Simulation summary

Calculations on Ru2Ni3Cu2 [#160] with MACE-MPA-0 (machine-learned potential) yield an arithmetic mean of the Voigt and Reuss shear moduli of 92.72 GPa, an E_Hill of 240.1 GPa, an elastic constant C11 of 365.8 GPa, an elastic constant C12 of 144.5 GPa, an elastic constant C13 of 108.1 GPa and an elastic constant C33 of 314.2 GPa. Calculations on a neutral Si-on-C antisite defect in Nb4AuSiC2 [#187] (32-atom supercell, elemental reference states) with r²SCAN-L (remark: doubtful: it includes the strain energy of another functional's geometry) yield a defect formation enthalpy ΔHf of 3.07 eV. Calculations on Sc3Ni3Li2ZnAl3 [#44] with optB88-vdW yield an electronic density of states near the Fermi level (within about 0.4 eV) of 0.617 states/eV per atom. With optB88-vdW, we obtain for an atomically thin sheet of Y2CBr2 [#166] (3 layers thick) an electron affinity (EA) of 5.19 eV. Calculations on Ba2Pt6AlP [#166] with DFT-PBEsol yield an elastic constant C33 of 153.8 GPa, an elastic constant C44 of 25.48 GPa, a Poisson's ratio (Hill) of 0.376, a vL (polycrystal) of 3.715 km s⁻¹, a transverse wave speed cT in a polycrystalline solid of 1.655 km s⁻¹ and an elastic Debye temperature θD of 202.6 K. With PET-OMat-S (machine-learned potential), we obtain for Zr5Se4(110) [#87] (14.6 Å slab) a specific surface energy of 0.50 J/m². With SOGGA, we obtain for Sc4Co3Zn [#123] an electronic density of states near the Fermi level (within about 0.4 eV) of 0.653 states/eV per atom, a spin polarization near EF of 2.51 % and a maximum atom-resolved spin moment of 0.447 μB. Calculations on Cr incorporated on the Si sublattice (site 1 of 2) in Pt2Si [#157] (on 1 of 9 sublattice sites) with PBEsol+SOC yield an electronic density of states near the Fermi level (within about 0.4 eV) of 0.382 states/eV per atom, a total spin moment per cell of 2.219 μB, a maximum atom-resolved spin moment of 2.235 μB and a max. abs. orbital moment on a single atom of 0.201 μB. With r²SCAN+D3(BJ), we obtain for ordered Mg0.25Zn0.75S(010) [#8] (9.6 Å slab) (remark: doubtful: it includes the strain energy of another functional's geometry) a specific surface energy of 0.66 J/m². Calculations on Ag3AsS4 [I-42m] with DFT (LDA) (remark: doubtful: it includes the strain energy of another functional's geometry) yield a formation energy of -0.06 eV per atom. With PBEsol+DMFT, we obtain for Au incorporated on the Co sublattice in CaCoSb2 [#129] (on 1 of 8 sublattice sites) a largest lasting magnetic moment of any d shell in the paramagnetic regime of 0.627 μB and a max. instantaneous d moment of 1.494 μB. Calculations on the (100) surface of K2PtH4 [P42/mnm] (5.6 Å film) with DFT-r2SCAN yield a specific surface energy of 0.24 J/m². Calculations on NpCu2Ge2(100) [#139] (8.0 Å slab) with DFT-r2SCAN (remark: doubtful: the cells may be in different spin or electronic states, so their differences needn't come from the stated change) yield a specific surface energy of 1.28 J/m². Calculations on a neutral Zr-site vacancy (site 2 of 2) in a sheet of Zr3TaSe8 (36-atom simulation cell) with DFT-r2SCAN yield a WF of 5.97 eV. With DFT-PBEsol, we obtain for a neutral In-site vacancy (site 3 of 4) in ordered In2S1.5Se1.5 [#8] (30-atom simulation cell) a total spin moment per cell of 1 μB and a maximum atom-resolved spin moment of 0.340 μB. With WC, we obtain for ZnSn4(110) [#68] (11.3 Å slab) an electronic density of states near the Fermi level (within about 0.2 eV) of 0.386 states/eV per atom. With DFT-PBEsol, we obtain for Li4Si2Se3S3 [#1] an average Se nearest-neighbor distance of 2.223 angstrom. Calculations on the (010) surface of MnFe3Co [Imm2] (5.2 Å film) with HSEsol yield a calculated energy band gap of 0.00 eV. With DFT (LDA), we obtain for As substituting for Si in MoNi2Si2 [P4/mbm] (1 in 12) (remark: doubtful: it includes the strain energy of another functional's geometry) a ΔE_sub of 1.25 eV. With DFT-HSE06, we obtain for LuAuSi(11-20) [#187] (6.4 Å slab) (remark: doubtful) an electronic density of states near the Fermi level (within about 0.2 eV) of 0.224 states/eV per atom. Calculations on the (100) surface of Sr3AsBi [Pmmn] (4.8 Å film) with r²SCAN+SOC (remark: doubtful: it includes the strain energy of another functional's geometry) yield a specific surface energy of 0.64 J/m². With DFT-HSE06, we obtain for H incorporated on the O sublattice (site 1 of 2) in MgMn2SnO6 [#146] (on 1 of 24 sublattice sites) a lattice parameter along the a axis of 5.173 angstrom, a length of lattice vector c of 14.08 angstrom, an average distance from the dopant site to its 4 nearest neighbors of 2.181 angstrom and an atomic volume change ΔΩ/Ω0 of 0.567 %. Calculations on K substituting for Ba (5-fold site) in Ba5Al6 [P-6m2] (1 in 15) with r²SCAN+D3(BJ) yield a ΔE_sub of 0.96 eV. With HSE06+D3(BJ), we obtain for an atomically thin sheet of Ti3Se2 [#139] (1 ML) (remark: doubtful: it includes the strain energy of another functional's geometry) a formation energy of -0.90 eV per atom. With r²SCAN+rVV10, we obtain for CrNi7 [#225] an electronic density of states near the Fermi level (within about 0.4 eV) of 1.201 states/eV per atom, a spin polarization near EF of -27.42 % and a maximum atom-resolved spin moment of 2.704 μB. With HISS, we obtain for Pd5Ni(101) [#123] (10.6 Å slab) a WF of 4.62 eV. With DFT-r2SCAN, we obtain for CoPtNi3(11-20) [#160] (7.7 Å slab) a WF of 4.52 eV. With DFT-HSE06, we obtain for Cs4In2S5 [#2] a calculated largest eigenvalue gap in the neighborhood of the Fermi level of 3.287 eV and a calculated E_gap (HOMO-LUMO) of 3.287 eV. Calculations on 1T-NbS2 with r²SCAN+rVV10 yield a V/N of 19.5 Å3/atom. Calculations on 2H-YCuO2(11-20) (7.0 Å slab) with r²SCAN+D3(BJ) yield a calculated minimum direct band gap of 2.365 eV. With DFT (LDA), we obtain for a neutral P-site vacancy (site 4 of 4) in GaAl7N4P4 [#8] (48-atom simulation cell) a total spin moment per cell of 1.048 μB and a maximum atom-resolved spin moment of 0.117 μB. Calculations on a neutral In vacancy in Sr3PtIn3Sn2 [P31m] (27-atom cell, from the pure elements) with DFT-PBEsol (remark: doubtful) yield a defect formation enthalpy ΔHf of 1.51 eV.